{"formula": "AlScN2", "sg": "C2/m", "case": "+3% biaxial strain in the (100) plane", "xc": "LDA", "calculated smallest direct gap [eV]": 1.181}